WC run on S7 Se1 Zn8 [P3m1, no. 156], Cl_S defect (site 2 of 7), 4.76% Cl substitution finished: calculated maximum gap around the Fermi energy = 1.426 eV, calculated energy of the lowest unoccupied state relative to the highest occupied state = 0.000 eV
r²SCAN run on (100)-oriented Ir1 Sb1 Te1 surface [Pca2_1, no. 29], 9.6 Å thin film (remark: doubtful: it includes the strain energy of another functional's geometry) finished: surface formation energy = 1.08 J m-2
PBEsol run on (010)-oriented Al1 As4 Ga3 surface [Cm, no. 8], 6.1 Å thin film finished: electron affinity χ = 4.52 eV
r²SCAN run on WSi2 (tungsten disilicide), film with its surfaces parallel to the (001) planes, around 12 Å in thickness finished: work function φ = 4.59 eV
r²SCAN run on hcp Cu [P63/mmc] finished: average DOS within approximately ±0.2 eV of the Fermi level = 0.309 states/eV per atom, ⟨vF⟩ = 10.08 10⁵ m/s
PBE+D3(BJ) run on CdCl2 (cadmium(II) chloride) [R-3m, no. 166], isolated sheet, 4-layer-thick film finished: cleavage energy Ecl = 0.20 J m-2
PBE run on (010)-oriented C54-titanium disilicide surface, 6.2 Å thin film finished: work function φ = 4.67 eV [measured: TiSi2 (Fddd): work function 3.95 eV]
HSE06@PBE run on anatase HfO2 [I41/amd], (110) surface, 5.7 Å film finished: IP = 8.00 eV
LDA run on InGa2P2As, (100) film, about 8 Å thick (on the ordered crystal's own axes), with Sb for the outermost As finished: IP = 5.08 eV
PBEsol run on CSi7 [P1], neutral Si-on-C antisite, under -0.75% of biaxial strain in the (001) plane (on the ordered crystal's own axes), 32-atom cell finished: average DOS within approximately ±0.4 eV of the Fermi level = 0.079 states/eV per atom
PBEsol run on Cd1 Li1 Pt1 Sn1 [F-43m, no. 216], neutral Sn_Pt defect, 32-atom supercell finished: average DOS within approximately ±0.4 eV of the Fermi level = 0.257 states/eV per atom
PET-MAD-S 1.6 (machine-learned potential) run on (11-20)-oriented C2 Si1 Ta1 surface [R3m, no. 160], 9.6 Å thin film finished: surface formation energy = 2.22 J m-2
SevenNet-0 (machine-learned potential) run on O4 Si1 Sn1 [Pc, no. 7], neutral V_O defect (site 2 of 4), 24-atom supercell, elemental reference states finished: formation energy = 5.17 eV
PBE0+D4 run on defect chalcopyrite zinc thiogallate, Cl_S defect, sublattice concentration 1/20 finished: calculated maximum gap around the Fermi energy = 2.154 eV, calculated energy of the lowest unoccupied state relative to the highest occupied state = 1.603 eV, cell spin magnetic moment = 1 μB, maximum atom-resolved spin moment = 0.218 μB
HSE06@PBE run on alpha-cristobalite SiO2 [P41212], (001) surface, 7.1 Å film finished: calculated bandgap energy = 5.43 eV [measured: bulk SiO2 (amorphous, fused silica): band gap 9.0 eV (298 K)]
PBEsol run on Al3 As2 P1 [Imm2, no. 44], neutral V_Al defect (next to 3 As and 1 P), 54-atom supercell (remark: doubtful: the moment doesn't fit the electron count, so bands are partly filled on this k-mesh) finished: cell spin magnetic moment = 1.25 μB, maximum atom-resolved spin moment = 0.153 μB
PBEsol+SOC run on ω-Zr [P6/mmm] finished: average DOS within approximately ±0.2 eV of the Fermi level = 1.018 states/eV per atom, ⟨vF⟩ = 3.213 10⁵ m/s
HSE06 run on (11-20)-oriented K4 P2 Zn1 surface [R-3m, no. 166], 8.5 Å thin film finished: electron affinity χ = 2.24 eV
GFN1-xTB (tight binding) run on Ge1 Si1 Sn2 [R3m, no. 160] finished: second-order elastic constant C44 = 20.14 GPa, Poisson's ratio (Voigt–Reuss–Hill average) = 0.346, empirical-model Hv = 3.477 GPa
PBE run on Hg1 Se2 Zn1 [P3m1, no. 156] finished: formation energy = -0.41 eV/atom
HSE06 run on Ag1 Ga1 S1 Se1 [I2_12_12_1, no. 24] (remark: doubtful: it includes the strain energy of another functional's geometry) finished: mixing energy relative to AgGaS2 and AgGaSe2 in the I-42d structure = 5.820 meV per atom
LDA run on 1T-hafnium disulphide finished: orientationally averaged effective hole mass (harmonic average) = 0.647 mₑ
r²SCAN run on (010)-oriented N2 Ta1 Zr1 surface [C2/m, no. 12], 7.6 Å thin film finished: average DOS within approximately ±0.2 eV of the Fermi level = 0.497 states/eV per atom
PBE+D3(BJ) run on Se2S7 [P1], As substituting for Se (site 2 of 2), 12.5% As finished: lattice parameter along the a axis = 6.216 angstrom, cell length b = 6.247 angstrom, unit-cell edge length c = 6.261 angstrom, mean dopant-site bond length (CN = 2) = 2.286 angstrom, atomic volume change ΔΩ/Ω0 = -0.045 %
r²SCAN run on In3 P2 Sb1 [C222, no. 21], Si_P defect (site 1 of 3), 25% Si substitution finished: lattice parameter along the a axis = 6.069 angstrom, cell length b = 18.32 angstrom, unit-cell edge length c = 6.250 angstrom, mean dopant-site bond length (CN = 4) = 2.591 angstrom, atomic volume change ΔΩ/Ω0 = 1.048 %
PBEsol run on In3PAsSb [Imm2] finished: lattice parameter along the a axis = 4.351 angstrom, cell length b = 4.352 angstrom, unit-cell edge length c = 18.40 angstrom, mass per unit volume = 5.453 g/cm^3, average distance from each atom to its closest neighbor = 2.633 angstrom, smallest interatomic separation = 2.583 angstrom
r2SCAN+rVV10 run on rutile-type nickel(II) fluoride, Se_F defect, (001)-oriented, in-plane biaxial strain of -0.8%, 1 of 16 sites doped (remark: doubtful: it includes the strain energy of another functional's geometry) finished: substitution energy = 5.71 eV
PBE run on S4 Sn1 Ti1 [C2/m, no. 12], isolated sheet, 3-layer-thick film (remark: doubtful) finished: average DOS within approximately ±0.2 eV of the Fermi level = 0.169 states/eV per atom
PBEsol run on (11-20)-oriented Al1 In1 P1 Sb1 surface [R3m, no. 160], 8.4 Å thin film finished: average distance from each atom to its closest neighbor = 2.499 angstrom, geometric slab thickness excluding atomic radii = 7.679 angstrom, smallest interatomic separation = 2.357 angstrom
PBE run on Al1 C1 Ti1 W1 [P-3m1, no. 164] finished: average DOS within approximately ±0.4 eV of the Fermi level = 0.360 states/eV per atom
PBEsol run on HfZrO4 [P21/m], neutral Hf interstitial, 24-atom cell finished: largest displacement magnitude among host-lattice atoms = 0.236 angstrom
PBE run on NaS (sodium disulfide) [P31m, no. 157], neutral Na_i defect, 36-atom supercell finished: largest displacement magnitude among host-lattice atoms = 0.345 angstrom